Computed values

Compound	Space group	System	Theory	Remark	Result
a-LaAlO3	-	reaction La-O + H2O → La-OH + H-O of one molecule with one La-O bond, average of 2 typical bonds	rev-vdW-DF2 on r²SCAN+rVV10 geometries	barely checked against measurements; a learned potential made the glass; probably about 0.2 eV too low, to judge by coupled cluster on molecules; the search is unsure in glasses with a metal; many such bonds gave no path; the molecule may have easier ways to react; at some sites the attacked bond doesn't fully break; at some sites a higher saddle may lie on the way	transition-state energy relative to the gas-phase molecule and pristine glass 0.32 eV
a-In–Ga–Zn–O with cation ratio In:Ga:Zn = 10:1:1	-	O atom (bonded to 4 In at 2.14 to 2.33 Å), pristine structure from quench run 1	LAK on r²SCAN geometries	such values missed their lab check; a learned potential made the glass	¹⁷O C_Q 1.21 MHz
cerium-doped ZrO2 in the polar Pca2_1 phase, Ce on 12.5% of cation sites	-	(001) film, equibiaxial strain -2%, one SQS realization, cell contents Zr28Ce4O64	r²SCAN+rVV10	-	average Z*_Born(Ce) 5.59 e; average Z*_Born(Zr) 5.44 e; average Z*_Born(O) -2.73 e
antipolar Pbca phase of ZrO2 with 6.25% of the cations replaced by Y, another 6.25% by Sc and 3.12% of the O atoms removed for charge compensation	-	0 GPa, Zr28Y2Sc2O62 quasirandom supercell, single configuration	r²SCAN+rVV10	-	average QTAIM atomic charge of Y 2.25 e; average QTAIM atomic charge of Zr 2.68 e; average QTAIM atomic charge of Sc 2.12 e; average QTAIM atomic charge of O -1.35 e
Ru(0001), with a quarter layer of O in hcp hollows (2×2)	-	N atom (bonded to 3 F, and to Ru of the surface) of intact adsorbed NF3, coverage 0.99 per nm²	r²SCAN ΔSCF on r²SCAN+rVV10 geometries	its lab check passed, but had no case like this; at best metastable, as a reacted form is lower	N 1s XPS peak position on a Fermi-referenced binding-energy scale calibrated with one measured line 405.20 eV
4H-SiC	-	vacancy-H pair (Vac(C)–H(i)), 4H polytype, charge 0, spin 1/2, on the quasi-cubic site of C, about Cs symmetry, nucleus: C with 4 Si at 1.88 to 1.91 Å, 4.82 Å from the atom with the most spin	PBEsol on HSE06 geometries	-	¹³C Fermi contact term a 25.0 MHz; axial component b of the carbon-13 hyperfine tensor (A∥ = a + 2b) 3.53 MHz; ∫(ρ↑ − ρ↓) dV over the atom's Voronoi cell 0.043 electrons
amorphous SiO2 with 4.1 OH/nm²	-	bis(ethylcyclopentadienyl)ruthenium adsorbed on a full inhibitor layer of (3-aminopropyl)triethoxysilane (bound by APTES + H* → SiC7H18NO2* + C2H6O; 1.4 per nm²), less one molecule per cell,, 1.45 nm² supercell	optB88-vdW//r²SCAN+rVV10	not checked against measurements; one patch of a glass that a learned potential made; the slab has a lower form	non-dissociative adsorption energy (negative if bound) -1.49 eV
diamond (C)	-	Mn in an interstitial position, q = +1, no scattering by free electrons or holes	HSE06 (partly with r²SCAN force constants) + T-matrix and Boltzmann transport	the same calculation in r2SCAN missed its lab check on dopants that give free carriers; from a small supercell, whose images affect the defect strongly	threshold defect concentration (10% decrease in lattice thermal conductivity κ_lat, 300 K) 6.2e+17 per cm³; threshold defect concentration (50% decrease in lattice thermal conductivity κ_lat, 300 K) 8.4e+18 per cm³
O vacancy near the interface of amorphous Al2O3 on bixbyite In2O3(001)	-	2.5 Å into the bixbyite In2O3 from interface 2, total charge +1, reaction: H in the O vacancy → the vacancy + H on a nearby anion	r²SCAN + transition-state theory with a kT/h prefactor	one path at one site in one model; not checked against measurements	log10(k_forward [s⁻¹]), ZPE included, at 125 °C -8.5; log10(k_forward [s⁻¹]), ZPE included, at 400 °C 0.5
a-In–Ga–Zn–O with cation ratio In:Ga:Zn = 3:2:1	-	Ga atom (bonded to 4 O at 1.83 to 1.89 Å), pristine structure from quench run 2	r2SCAN	such values missed their lab check; a learned potential made the glass	⁷¹Ga quadrupolar coupling constant C_Q 9.1 MHz; asymmetry parameter η of the electric field gradient tensor 0.65
Si2ON2	Cmc21	P on O's site, with the pure elements as reservoirs	HSE06	not checked against measurements	formation energy (charge -1, Fermi level at VBM) 9.92 eV
alpha-Al2O3	R-3c	H on O's site, charge +1, no free-carrier scattering, 1e20 defects/cm³, 300 K, relaxation-time approximation	HSE06 (partly with r²SCAN force constants) + T-matrix and Boltzmann transport	the same calculation in r2SCAN missed its lab check on dopants that give free carriers; the defect's scattering is probably a little low	cut-off frequency below which phonon modes account for 50% of the lattice heat conduction 4.6 THz; phonon MFP at 50% thermal conductivity accumulation 56 nm
monolayer of MoS2, then modified (S replaced by O: 2.9 per nm²)	-	recoil ejection of MoO from the surface, kick along the outward normal to the group MoO as a whole with ligands that it shared with its neighbours, which has 4 Mo-S, 1 Mo-O and 2 O-Mo bonds to the surface and whose Mo lies 1.66 Å below the highest atom, 1.40 nm² cell at 0 K	r²SCAN molecular dynamics	not checked against measurements; it probably has to squeeze past another atom; the threshold for a recoil of one of its atoms alone could be quite different	threshold recoil energy (at which the Mo leaves as MoO2) 18.8 eV
Si(100)-(2×1) with each dimer carrying OH on one atom and H on the other, OH always on the same side of the row	-	reaction O-H* + MoO2Cl2 → O-MoO2Cl* + HCl (first ligand exchange), 1.18 nm² surface cell	HSE06-D3(BJ)//r²SCAN+rVV10 with a ωB97M-V cluster correction	r2SCAN+rVV10 missed its lab check on barriers	activation energy from the adsorbed state 0.74 eV; apparent barrier referenced to separated reactants -0.34 eV; activation energy of the reverse reaction starting from the adsorbed products 0.23 eV; overall energy barrier including desorption (largest rise from any state to a later one) 0.74 eV
interstitial H in amorphous In-Ga-Zn oxide (In:Ga:Zn = 1:1:2)	-	162-atom sample no. 1, Fermi level at the conduction band minimum, against ½H2	HSE06	a learned potential made the glass; not checked against measurements	minimum formation energy among the sites for charge +1 -0.84 eV; formation energy at the most stable site in charge state -1 (hydride only at charge -1) 0.62 eV
gaseous RuI2(CO)4	-	name: tetracarbonyldiiodoruthenium	binary-encounter-Bethe (BEB) theory on Hartree-Fock orbitals with an ωB97M-V threshold	not checked against measurements; Hartree-Fock's electronic state may differ from DFT's	peak electron-impact TICS 24.0 Å²; incident electron energy at maximum ionization cross section 73 eV
a-WO3 with 4.1 OH/nm² (W native oxide model)	-	tricarbonyl(2,3-dimethylbutadiene)ruthenium adsorbed, cell footprint 1.46 nm², gas pressure set to 10 Pa	transition-state theory on rev-vdW-DF2//r²SCAN+rVV10	not checked against measurements; one patch of a glass that a learned potential made	log10 θeq of the intact molecule at 250 °C, neglecting reactions -8.5
gas-phase dissociative electron attachment e⁻ + AlH2Me → AlH2 + CH3⁻	-	-	r²SCAN-D4//ωB97X-D3(BJ)	not checked against measurements	thermodynamic threshold (T = 0 K) 3.35 eV
isolated system of one neutral indium atom and one neutral antimony atom	-	state: lowest found, energy reference: free atoms	scalar-relativistic MP2	not checked against measurements; less sure, as one determinant describes the pair poorly	V(r = 0.9 Å) 455.7 eV
V_O defect in amorphous Ga2O3	-	N = 180 atoms, sample 6	HSE06 + transition-state theory with r²SCAN prefactors	a learned potential made the glass; not checked against measurements; corrected for the glass's own relaxation	log10 D_eff [cm²/s] (T = 100 °C, EF = CBM, trapping at q = 0) -29.6; log10 D_eff [cm²/s] (T = 200 °C, EF = CBM, trapping at q = 0) -23.5; log10 D_eff [cm²/s] (T = 300 °C, EF = CBM, trapping at q = 0) -19.5; log10 D_eff [cm²/s] (T = 400 °C, EF = CBM, trapping at q = 0) -16.7
Mo deposition on Mo(321) by thermal ALD (first pulse Mo((CH3)3CN)2(N(CH3)2)2, second pulse HCOOH)	-	doses: 10 Pa for 2 s then 100 Pa for 10 s, with 5 s purges	a mean-field microkinetic model on rev-vdW-DF2 (worse than guessing on published processes)	this model missed its lab check; every site acts as a step edge in the model; the model has no sink for the precursor's carbon, so any that stays limits growth; saturation is unsure, as dense layers rebuild the surface; rests on which adsorbates are assumed to crowd each other; the precursor may go on decomposing, so the real window may end far lower; the film may be impure	lower limit of the ALD temperature window (scanned from 50 to 400 °C) 375 °C
a-In–Ga–Zn–O with cation ratio In:Ga:Zn = 1:1:4	-	Zn atom (bonded to 5 O; to 6 O without the defect; 2.62 Å from the defect) at an O vacancy holding one H (charge -1; as H on metal; the missing O was bonded to 1 In and 3 Zn; nearest metals Ga at 1.5 Å, In at 1.8 Å, Zn at 2.5 Å, Zn at 2.6 Å and Zn at 3.3 Å)	r2SCAN	such values missed their lab check; a learned potential made the glass; metals trap two of the electrons, and in HSE06 such forms are almost never as stable as charge +1	C_Q(⁶⁷Zn) 19.4 MHz; asymmetry parameter η of the electric field gradient tensor 0.89
gas-phase reaction [Ta(NMe2)5]2 → 2 Ta(NMe2)5	-	-	ωB97M(2)//PBE0-D3(BJ)	not checked against measurements; the dimer is a loose pair	ΔH_298K of dissociation 26.5 kJ mol⁻¹
amorphous InGaZnO4 (cooled at 270 K/ps)	-	O atom (neighbours Ga at 1.87 Å (which has 4 O), In at 2.14 Å (6 O), In at 2.25 Å (6 O), In at 2.33 Å (6 O)), defect-free, quenched sample 3, 1 eV broadening, energy scale calibrated to ZnO's measured peak	r²SCAN with a full core hole	such values missed their lab check; a learned potential made the glass	O K-edge absorption onset at a cross section of 0.25 Mb 532.47 eV; absorption-weighted mean photon energy ⟨E⟩ at the O K edge from 528 to 548 eV 538.22 eV; position of the 1st of 3 absorption peaks at the O K edge 533.9 eV; energy of the 2nd of 3 peaks in the O K-edge XANES 537.5 eV; O K-edge XANES peak position (peak 3 of 3) 545.2 eV
a-In–Ga–Zn–O with cation ratio In:Ga:Zn = 2:3:1	-	H atom (of a hydroxyl; nearest O at 0.974 and 2.52 Å; its O has Ga at 2.00 Å (which has 4 O), In at 2.28 Å (5 O), Zn at 2.37 Å (5 O)) at interstitial H (charge +1; as a hydroxyl; nearest metals Ga at 2.4 Å, Zn at 2.8 Å, In at 2.8 Å, In at 3.4 Å and In at 3.5 Å)	LAK on r²SCAN geometries	such values missed their lab check, which had only other elements; a learned potential made the glass	²H quadrupole coupling constant C_Q 0.279 MHz; asymmetry parameter η of the electric field gradient tensor 0.08
GaN (wurtzite), Sc content 29.2% of cation sites	-	stress-free, single Ga34Sc14N48 special quasirandom structure, lowest-barrier path found without constraints for polarization reversal in 48 formula units	r²SCAN+rVV10	-	V‡ per cation site 24.70 Å3; c/a ratio in the transition-state geometry 1.590; calculated electronic band gap (at the transition state) 2.6 eV
an isolated pair of neutral Na and S atoms	-	lowest electronic state found, relative to the separate atoms	scalar-relativistic CCSD(T)	not checked against measurements	V(r = 0.9 Å) 62.90 eV; V(r = 1 Å) 41.57 eV; V(r = 1.1 Å) 28.45 eV; V(r = 1.2 Å) 19.93 eV; V(r = 1.3 Å) 14.00 eV; V(r = 1.4 Å) 9.573 eV
TiSi2 (titanium silicide)	Fddd	Ti vacancy defect, lattice parameters ordered a < b < c	PBEsol + transition-state theory with r²SCAN vibrations	the same calculation in r2SCAN missed its lab check on diffusion in compounds	log10(D_defect,b / cm² s⁻¹) at 300 °C -33.9
amorphous HfO2 with 6.7 OH/nm²	-	reaction Hf(NMe2)4 → HfC8H24N4(H)* (in which the surface's O-H bond parts, with what it took from the surface in brackets; Hf(NMe2)4 = tetrakis(dimethylamido)hafnium) at a full inhibitor layer of methoxytrimethylsilane (bound by SiMe3(OMe) + H* → SiC3H9* + CH4O; 2.5 per nm²), 1.19 nm² supercell	HSE06-D3(BJ)//r²SCAN+rVV10	not checked against measurements; a product has no bond to the surface, and might desorb; one patch of a glass that a learned potential made	energy of the adsorbed products relative to the separated reactants -0.82 eV
Al_Ga-H complex near the a-Al2O3/a-InGa3Zn2O8 interface	-	distance from interface 1 into the amorphous InGa3Zn2O8: 0.3 Å	HSE06	one site in one model; not checked against measurements	passivation energy with respect to molecular H2 for EF at midgap of amorphous InGa3Zn2O8 (exothermic < 0) -1.90 eV
a-In–Ga–Zn–O with cation ratio In:Ga:Zn = 3:1:1	-	O atom (neighbours Zn at 2.08 Å (which has 4 O), In at 2.12 Å (5 O), In at 2.16 Å (4 O), In at 2.19 Å (6 O); 2.91 Å from the defect) at an O vacancy (charge +1; the missing O was bonded to 3 In and 1 Ga; nearest metals Ga at 1.7 Å, In at 2.2 Å, In at 2.5 Å, In at 2.9 Å and In at 3.4 Å)	HSE06 on r²SCAN geometries	a learned potential made the glass; this form is never the stable one in HSE06	s-projected atomic spin population (PAW sphere) 0.005 electrons; p spin population ρp inside the atom's PAW sphere 0.054 electrons
a 4-atom Ir cluster on Cu(100)	-	lowest form found, unreacted with the surface	RPBE	the same calculation in r2SCAN+rVV10 missed its lab check; a larger cell may hold a lower, longer shape; rests on an intact structure that is metastable against reacting with the surface	energy to remove one atom from the cluster as an isolated adatom 1.16 eV